First-principles data

α-Al2O3, interstitial Ir atom (Ir_i), charge 0, spin 1/2, about C1 symmetry, nucleus: O with 4 Al at 1.91 to 2.04 Å and 1 Ir at 2.36 Å, 2.36 Å from the atom with the most spin by r²SCAN on HSE06 geometries (remark: this charge is never the stable one; in a test radical the isotropic part was over 25% off the all-electron value) -> isotropic hyperfine interaction with the oxygen-17 nucleus -74.2 MHz, ¹⁷O anisotropic hfi parameter (A∥ − a)/2 -10.2 MHz
monoclinic HfO2, complex of a Hf vacancy defect and Hf-site W (Vac_Hf–W_Hf), charge -3, spin 1/2, about C1 symmetry, nucleus: O with 3 Hf at 2.08 to 2.27 Å and 1 W at 2.31 Å, 2.31 Å from the atom with the most spin by hybrid DFT (HSE06) -> isotropic hyperfine interaction with the oxygen-17 nucleus -3.64 MHz, ¹⁷O anisotropic hfi parameter (A∥ − a)/2 -3.08 MHz, eQV_zz/h at the ¹⁷O nucleus -1.18 MHz, asymmetry parameter of the electric-field-gradient (EFG) tensor 0.59, spin-up minus spin-down electron count in the atom's Voronoi cell 0.026 electrons, atomic p spin population ρ_p (PAW sphere) 0.006 electrons
baddeleyite (ZrO2), complex of an O vacancy defect and Zr-site Ca (Vac_O–Ca_Zr), charge -1, spin 1/2, on the O site with 3 Zr at a mean 2.09 Å, about C1 symmetry, nucleus: O with 2 Zr at 1.99 to 2.03 Å and 1 Ca at 2.29 Å, 3.68 Å from the atom with the most spin by r²SCAN on HSE06 geometries (remark: in a test radical the isotropic part was over 25% off the all-electron value) -> isotropic hyperfine interaction with the oxygen-17 nucleus -7.37 MHz, ¹⁷O anisotropic hfi parameter (A∥ − a)/2 -1.79 MHz
ordered Hf0.5Zr0.5O2 (Pc), complex of Hf-site W and Hf-site Al (W_Hf–Al_Hf), polar orthorhombic phase, Hf and Zr in alternate (001) planes, charge 0, spin 1/2, about C1 symmetry, nucleus: O with 1 Al at 2.07 Å, 2 Zr at 2.16 to 2.35 Å and 1 W at 2.23 Å, 2.23 Å from the atom with the most spin by DD-PBE0 on HSE06 geometries -> isotropic hyperfine interaction with the oxygen-17 nucleus -1.59 MHz, ¹⁷O anisotropic hfi parameter (A∥ − a)/2 -4.19 MHz, eQV_zz/h at the ¹⁷O nucleus -1.37 MHz, spin-up minus spin-down electron count in the atom's Voronoi cell 0.030 electrons